First-principles data

Within SOGGA11, Si substituting for B in YbBO3 in R-3c (1 in 8) (remark: 4f levels left out; 4f moments left out) is found to have a theoretical widest gap near the Fermi level of 2.492 eV and a theoretical gap between filled and empty levels of 1.161 eV.
Ga incorporated on the Si sublattice (site 5 of 5) in GeSi₅Sn₄ in C2 (1 in 15) was studied in HSE06, where its theoretical widest gap near the Fermi level equals 0.332 eV and its theoretical gap between filled and empty levels equals 0.000 eV.
Within HSE06, Rh incorporated on the Si sublattice in pyrite-type N₂Si (1 in 16) is found to have a theoretical widest gap near the Fermi level of 3.858 eV, a theoretical gap between filled and empty levels of 0.997 eV, a net spin moment of the cell of 1 μB and a largest spin moment on one atom of 0.516 μB.
Within vdW-DF2, a neutral vacancy on the vanadium sublattice in BiO₅SrV in P1̄ (32-atom cell) (remark: doubtful) is found to have a theoretical widest gap near the Fermi level of 1.761 eV.
Within GGA-PBEsol, Sr incorporated on the Rb sublattice (16-fold site) in Au₂ORb₄ in P1̄ (1 in 20) is found to have a theoretical widest gap near the Fermi level of 0.501 eV and a theoretical gap between filled and empty levels of 0.000 eV.
Y incorporated on the Sc sublattice in BiMg₂O₆Sc in R3 (1 in 7) was studied in GGA-PBEsol, where its theoretical widest gap near the Fermi level equals 1.989 eV and its theoretical gap between filled and empty levels equals 1.989 eV.
A neutral vacancy on the Au sublattice in a sheet of AuCoF₆ (32-atom cell) was studied in r²SCAN, where its theoretical widest gap near the Fermi level equals 0.746 eV and its theoretical gap between filled and empty levels equals 0.000 eV.
Se incorporated on the O sublattice (next to 2 Nb) in tetragonal perovskite KNbO₃ (1 in 24) was studied in GGA-PBEsol, where its theoretical widest gap near the Fermi level equals 0.684 eV and its theoretical gap between filled and empty levels equals 0.684 eV.
Within r²SCAN, neutral Zr on the Lu site (site 1 of 2) in Lu₄O₁₂Zr₃ in P1̄ (38-atom cell) is found to have a theoretical widest gap near the Fermi level of 3.880 eV and a theoretical gap between filled and empty levels of 0.631 eV.
Pb₄S₃Se in P1̄ was studied in DD-PBE0, where its theoretical widest gap near the Fermi level equals 0.682 eV and its theoretical gap between filled and empty levels equals 0.682 eV.
A neutral Ag vacancy (site 2 of 2) in Ag2CuPTe4 in I-4 (32-atom cell) was studied in HSE06, where its theoretical widest gap near the Fermi level equals 0.685 eV and its theoretical gap between filled and empty levels equals 0.000 eV.
Tl3NbO4 in Imm2 was studied in HSE06, where its theoretical widest gap near the Fermi level equals 3.582 eV and its theoretical gap between filled and empty levels equals 3.582 eV.
Te incorporated on the Se sublattice (site 1 of 3) in Hg₂S₅Se₃Zn₆ in R3m (1 in 9) was studied in HSE06, where its theoretical widest gap near the Fermi level equals 0.842 eV and its theoretical gap between filled and empty levels equals 0.842 eV.
Within mBEEF, Ag₃SbSe₃ in R3̄ is found to have a theoretical widest gap near the Fermi level of 0.757 eV and a theoretical gap between filled and empty levels of 0.757 eV.
Hf incorporated on the Sc sublattice in CrS₃Sc in R3̄ (1 in 6) was studied in LDA, where its theoretical widest gap near the Fermi level equals 0.361 eV and its theoretical gap between filled and empty levels equals 0.000 eV.
S₆TiZr₂ in P3̄m1 was studied in DD-PBE0, where its theoretical widest gap near the Fermi level equals 0.905 eV and its theoretical gap between filled and empty levels equals 0.905 eV.
Within HSE06, Al incorporated on the Ga sublattice (next to 3 As and 1 P) in As₇Ga₃In₅P in Pmm2 (1 in 6) is found to have a theoretical widest gap near the Fermi level of 0.729 eV and a theoretical gap between filled and empty levels of 0.729 eV.
Within TASK, AuCsF₄ in C2/m (remark: doubtful: the result may have an error that comes from the set-up or the analysis) is found to have a theoretical widest gap near the Fermi level of 4.080 eV.
Within GGA-PBEsol, Mg2CdZn2Te5 in I-4m2 (remark: doubtful: it relaxed to a cell whose proportions differ from the given one's by over 8%) is found to have a theoretical widest gap near the Fermi level of 1.337 eV and a theoretical gap between filled and empty levels of 1.337 eV.
Within RS-DDH, Tl incorporated on the In sublattice in InPS₃Se in P1 (16.7% Tl) is found to have a theoretical widest gap near the Fermi level of 2.870 eV and a theoretical gap between filled and empty levels of 2.870 eV.
Ba₂CaSrTe₄ in P2/m was studied in HSEsol, where its theoretical widest gap near the Fermi level equals 2.195 eV and its theoretical gap between filled and empty levels equals 2.195 eV.
Within HSE06, a neutral vacancy on the Sb sublattice (site 1 of 4) in Ga₃InSb₄ in Pm (32-atom cell) (remark: doubtful: the moment doesn't fit the electron count, so bands are partly filled on this k-mesh) is found to have a theoretical widest gap near the Fermi level of 0.446 eV, a theoretical gap between filled and empty levels of 0.000 eV, a net spin moment of the cell of 0.750 μB and a largest spin moment on one atom of 0.153 μB. When undoped Ga0.75In0.25Sb (alloy, F-43m) is measured, the band gap is 0.5 eV (polycrystal, 300 K, electrical and optical).
Within HISS, Ge₁₃Sn in R3m is found to have a theoretical widest gap near the Fermi level of 0.580 eV and a theoretical gap between filled and empty levels of 0.580 eV.
A neutral vacancy on the Ag sublattice in Ag₃InSe₄Ti in P4̄3m (36-atom cell) was studied in LDA, where its theoretical widest gap near the Fermi level equals 1.175 eV and its theoretical gap between filled and empty levels equals 0.000 eV.